DFT results

Q: What does transition-state theory on ωB97M-V//r2SCAN+rVV10 give for the reaction C3H9Si* + H2 → C3H10Si + H* at a full inhibitor layer of hexamethyldisilazane (bound by SiMe3(NHSiMe3) + H* → SiC3H9* + SiC3H11N; 2.8 per nm²) on amorphous SiO2 with 4.1 OH/nm² (A = 1.45 nm², P = 10 Pa) (remark: r2SCAN+rVV10 missed its lab check on layers' densities and losses; one patch of a glass that a learned potential made; the slab has a lower form)?
A: The Arrhenius activation energy Ea with the adsorbed state as initial state, T = 250 °C is 2.60 eV, the lg(k/s⁻¹) for the reaction starting from the adsorbed state, 250 °C is -15.9, the log10 of the back-reaction rate constant in s⁻¹ at 250 °C is -4.2, the 250 °C desorption rate constant of the gaseous product, as log10(k/s⁻¹) is 12.8 and the log10 of the reactive sticking coefficient at 250 °C is -27.6.

Task: estimate the ωB97M-V/C-PCM//B3LYP-D4 result for H2O2-induced Zr–N bond breaking without O–O dissociation at an oxidized zirconium nitride surface in water (cluster model: Zr(OH)3-NHZr(OH)3) (1 M etchant, 3 more waters treated explicitly, bond from the metal to the incoming group forms first) (remark: this method missed its lab check; in ωB97M-V/SMD it lies below a neighboring minimum, so is no barrier from that side; includes the metal's uptake of water; the metal may hold too few waters; forms with a further bridge, which can be much lower, were left out).
Answer: third transition-state free energy at 25 °C for zirconium–oxygen bond formation with hydrogen transfer, referenced to infinitely separated reactants -203.1 kJ mol⁻¹

Q: What does r2SCAN meta-GGA give for an O atom (bonded to 2 In and 1 Zn at 1.96 to 2.05 Å) in a-In–Ga–Zn–O with cation ratio In:Ga:Zn = 2:1:2 (sample 1, generated by quenching, no defect introduced) (remark: such values missed their lab check; a learned potential made the glass)?
A: The ¹⁷O C_Q is -4.04 MHz and the quadrupolar asymmetry parameter ηQ is 0.87.

Task: estimate the DFT-LDA result for anion-substituted WZ Al0.67Sc0.33N ([P] = 8.33% of anions) (zero stress, single Al32Sc16P4N44 SQS, homogeneous polarization switching via the nonpolar h-BN-like phase) (remark: the same calculation in r2SCAN+rVV10 missed its lab check; real films switch at far lower fields).
Answer: intrinsic coercive field from the maximum slope of the switching path, forward 17.9 MV/cm and intrinsic coercive field from the maximum slope of the switching path, backward 17.5 MV/cm

Task: estimate the r2SCAN meta-GGA result for interstitially incorporated Ru in amorphous La2Si2O7 (charge state q = 0, lowest-energy site per supercell, averaged over supercells) (remark: this method missed its lab check; a learned potential made the glass).
Answer: distance from Ru to its nearest neighbor 2.02 angstrom

Q: What does transition-state theory on rev-vdW-DF2//r2SCAN+rVV10 (no better than guessing on published processes) give for the initial uptake of (tert-butyl)phosphine with no inhibitor on bare Si(100), with buckled dimers (p(2×2)) versus dried amorphous SiO2, with strained, exposed Si and 1.4 free OH per nm² (10 Pa precursor partial pressure) (remark: this method missed its lab check on sticking probabilities; first steps on ideal surfaces, not a film's selectivity; one patch of a glass that a learned potential made; the limits are for a further step that takes 1 s or no time; the slab has a lower form; this approach missed its lab check on selectivity; uptake on bare Si may be too low)?
A: The lower bound on log10 of the ratio of the uptake rate on bare Si to that on dried SiO2 at 400 °C is -0.3, the lower bound on log10 of the ratio of the uptake rate on bare Si to that on dried SiO2 at 500 °C is -0.7, the lower bound on log10 of the ratio of the uptake rate on bare Si to that on dried SiO2 at 600 °C is -0.6, the upper bound of the log10 uptake rate on bare silicon relative to dried SiO2 at 400 °C is 9.0, the upper bound of the log10 uptake rate on bare silicon relative to dried SiO2 at 500 °C is 10.0 and the upper bound of the log10 uptake rate on bare silicon relative to dried SiO2 at 600 °C is 10.8.

Task: estimate the rev-vdW-DF2 result for the reaction RuCl2* → RuCl* + Cl* on Ru/Si-terminated CsCl-type RuSi(110) (remark: this method missed its lab check).
Answer: activation energy from the adsorbed reactant 0.93 eV

Q: What does PBEsol on r2SCAN+rVV10 geometries give for anatase TiO2 with 1 In for Ti and 1 Sb for Ti in 8 formula units (lowest arrangement found, stress-free, space group P1, the ideal anatase cell's axes a ≤ b) (remark: not checked against measurements)?
A: The average a-axis dynamical effective charge of titanium is 6.09 e, the bb component of the Born effective charge tensor averaged over Ti sites is 6.00 e, the site-averaged BEC of Ti along c is 5.30 e, the average a-axis dynamical effective charge of indium is 3.77 e, the bb component of the Born effective charge tensor averaged over In sites is 3.68 e and the site-averaged BEC of In along c is 3.85 e.

Task: estimate the RPBE//rev-vdW-DF2 result for CH3C adlayer on the Ir(211) surface (simulation cell of 1.09 nm² in the surface plane).
Answer: mean reaction energy per adsorbate for forming the adlayer from CH4(g) and H2(g), at 0.9 nm⁻² 1.37 eV, mean reaction energy per adsorbate for forming the adlayer from CH4(g) and H2(g), at 2.7 nm⁻² 1.43 eV, mean reaction energy per adsorbate for forming the adlayer from CH4(g) and H2(g), at 3.7 nm⁻² 1.45 eV, mean reaction energy per adsorbate for forming the adlayer from CH4(g) and H2(g), at 4.6 nm⁻² 1.48 eV, mean reaction energy per adsorbate for forming the adlayer from CH4(g) and H2(g), at 5.5 nm⁻² 1.50 eV and mean reaction energy per adsorbate for forming the adlayer from CH4(g) and H2(g), at 7.3 nm⁻² 1.73 eV

Q: What does r2SCAN+rVV10//rev-vdW-DF2 give for PtCl2* + H* → PtCl* + HCl* on the Si-terminated PtSi(011) surface (b < a < c) (remark: this method puts whole depositions too far uphill)?
A: The ΔEr (each adsorbed species calculated separately) is 1.66 eV.

Q: What does a collision-limit estimate on PBE0-D3(BJ) give for the gas-phase reaction Si(OH)3 → Si(OH)2 + OH (remark: not checked against measurements)?
A: The upper-limit estimate of log10(k∞ / s⁻¹) at T = 200 °C is -19.9, the upper-limit estimate of log10(k∞ / s⁻¹) at T = 300 °C is -13.5 and the upper-limit estimate of log10(k∞ / s⁻¹) at T = 400 °C is -9.0.

Q: What does ωB97X-D3(BJ) give for gaseous TeCl(NCO) (name: chloro(isocyanato)tellurium)?
A: The internuclear separation R(Te–Cl) is 2.314 angstrom, the internuclear separation R(Te–N) is 1.993 angstrom and the θ_Cl-Te-N is 98 °.

Task: estimate the r2SCAN+rVV10 result for the reaction Si-CH3 + HF → Si-F + CH4 of one molecule with one Si-CH3 bond in OSG network (SiCOH) of composition Si30C10O55H30 with a third as many CH3 groups as silicon atoms (post-reaction structure, single representative site, starting from Si-C length 1.83 Å, attacked Si coordination 3 O + 1 C, leaving C coordination 3 H + 1 Si, angles at C of 110, 111 and 112 deg to the bond) (remark: the glass is a bond-switching model).
Answer: partial charge of the attacked silicon from Bader analysis 3.28 e and Bader charge of the fluorine from the molecule -0.84 e

Task: estimate the r2SCAN meta-GGA result for an O atom (bonded to 3 Ga; 3.45 Å from the defect) at interstitial H (charge -1; as H on metal; nearest metals Ga at 1.6 Å, Ga at 2.6 Å, Ga at 3.1 Å, Ga at 3.2 Å and Ga at 3.3 Å) in a-In-Ga-O (cation ratio In:Ga = 1:5) (remark: not checked against measurements; a learned potential made the glass; usually not the lowest form at this charge; without the cell's charged background, about 0.2 eV higher per unit of positive charge; with the core hole its sign may differ).
Answer: initial-state O 1s core-level binding energy shift relative to the O average in the defect-free film 0.32 eV and O 1s binding energy shift in the initial-state approximation, relative to the same atom without the defect 0.42 eV

Q: What does r2SCAN+rVV10 give for the reaction Si-O + NH3 → Si-NH2 + H-O of one molecule with one Si-O bond in porous low-k organosilicate glass (SiCOH) with two methyl groups per three Si atoms (simulated as Si27C18O45H54) (single typical site: bond length 1.63 Å, Si under attack with 4 O neighbors, departing O with 2 Si neighbors and a bond angle of 137°) (remark: this method missed its lab check on reaction energies; the glass is a bond-switching model)?
A: The ΔrE relative to the infinitely separated molecule and glass, negative if exoergic is 0.43 eV.

Q: What does scalar-relativistic r2SCAN give for a single gas-phase pair of neutral N and Tc atoms (lowest-lying state found, taken as positive with the positive pole at Tc)?
A: The dipole moment function μ(R) at R = 1 Å is -2.01 D, the dipole moment function μ(R) at R = 1.1 Å is -1.20 D, the dipole moment function μ(R) at R = 1.2 Å is -0.35 D, the dipole moment function μ(R) at R = 1.3 Å is 0.48 D and the dipole moment function μ(R) at R = 1.4 Å is 1.23 D.